Simulation summary

- MgZr2Ir3(110) (P4/mmm), film thickness 9.3 Å: LDA N(E) within ~0.2 eV of EF 0.328 states/eV per atom
- Sr3Ca4Zn(110) (P4/mmm), film thickness 5.5 Å: HSE06 N(E) within ~0.2 eV of EF 0.990 states/eV per atom
- Pd4Cu5 (I4/mmm): HISS N(E) within ~0.2 eV of EF 0.217 states/eV per atom
- Mg4Pt2Ga3, (100) thin film, ≈14-Å-thick layer with the outermost Mg substituted by In, indices in the ordered crystal's lattice basis: SCAN+rVV10 N(E) within ~0.2 eV of EF 0.257 states/eV per atom
- MnAg3Se4 (I-42m), (100) surface, 5.8 Å film: r2SCAN N(E) within ~0.2 eV of EF 0.363 states/eV per atom, spin polarization around the Fermi energy 91.16 %, maximum site-projected spin moment 3.159 Bohr magnetons
- Au2Sn3 (R-3c): PBEsol N(E) within ~0.2 eV of EF 0.421 states/eV per atom
- Rh5CuAl6(001) (Immm), film thickness 6.4 Å: rev-vdW-DF2 (remark: doubtful) N(E) within ~0.2 eV of EF 0.331 states/eV per atom
- Ca2O2Cl3(010) (C2/m), film thickness 6.0 Å: r2SCAN N(E) within ~0.2 eV of EF 0.632 states/eV per atom
- Si3CGe2 (P3m1): LDA N(E) within ~0.2 eV of EF 0.137 states/eV per atom
- Sc2CoIn (P4/mmm): LDA N(E) within ~0.2 eV of EF 0.697 states/eV per atom, avg. Fermi velocity vF 3.212 10⁵ m/s, spin polarization around the Fermi energy -14.90 %, maximum site-projected spin moment 0.438 Bohr magnetons
- Nb4GaGe(101) (P4/mcc), film thickness 4.0 Å: r2SCAN+SOC N(E) within ~0.2 eV of EF 0.896 states/eV per atom
- Ca2Sn2AsP, (110) thin film, ca. 12 Å thick, outermost calcium exchanged for yttrium: HISS+SOC (remark: doubtful) N(E) within ~0.2 eV of EF 0.135 states/eV per atom
- In5PAs4(100) (I4/mmm), film thickness 7.9 Å: optPBE-vdW (remark: doubtful) N(E) within ~0.2 eV of EF 0.507 states/eV per atom
- Ta2Nb2Ru(110) (I4/mmm), film thickness 9.0 Å: r2SCAN+rVV10 N(E) within ~0.2 eV of EF 0.933 states/eV per atom
- Ca3Mg2Ag (P4/mmm): r2SCAN+D3(BJ) N(E) within ~0.2 eV of EF 0.747 states/eV per atom
- NiAgCu2 (I4/mmm), (100) surface, 9.3 Å film: r2SCAN N(E) within ~0.2 eV of EF 0.511 states/eV per atom
- CaAuAl2(001) (Cmcm), film thickness 10.5 Å: PBEsol N(E) within ~0.2 eV of EF 0.571 states/eV per atom
- Cu6Zn5Ge (P2/m), (001) surface, 6.4 Å film: vdW-DF3-opt1 (remark: doubtful) N(E) within ~0.2 eV of EF 0.324 states/eV per atom
- La5Zn4Al (P4/mmm), (110) surface, 10.4 Å film: HSE06 N(E) within ~0.2 eV of EF 0.718 states/eV per atom
- Au2Ga2Sb (P6_3/mmc): r2SCAN+SOC N(E) within ~0.2 eV of EF 0.308 states/eV per atom
- Sc2RuCo (Fm-3m), (110) surface, 4.4 Å film: HSE06 N(E) within ~0.2 eV of EF 0.556 states/eV per atom, spin polarization around the Fermi energy -33.88 %, maximum site-projected spin moment 1.832 Bohr magnetons
- CoAl2Si2(010) (C2/m), film thickness 5.5 Å: HSE06 N(E) within ~0.2 eV of EF 0.274 states/eV per atom
- RuCo4Ni3(110) (Pmm2), film thickness 10.1 Å: r2SCAN N(E) within ~0.2 eV of EF 0.890 states/eV per atom, spin polarization around the Fermi energy -60.17 %, maximum site-projected spin moment 2.075 Bohr magnetons
- Zr4CN (I41md), (110) surface, 8.1 Å film: v2-sregTM N(E) within ~0.2 eV of EF 0.829 states/eV per atom